Simulation summary

* non-crystalline Si3N4 with areal densities of 4.3 fluorine atoms/nm² and 4.3 NH groups/nm², etch step H(g) → H (on the site's neighbour N), with none of the surface's bonds parted (the first reaction of H• near the Si-N back bond (to *NH) of (*N)2(*NH)SiF), near the site: one N that starts bonded to H at 1.01, Si at 1.69 and Si at 1.71 Å, 1.16 nm² cell: r2SCAN+rVV10 (remark: its edge-sharing tetrahedra may be unusually reactive; one patch of a glass that a learned potential made; one site of one small amorphous model; the surface is metastable, as it has a lower form) new N-H bond length in the product 1.02 angstrom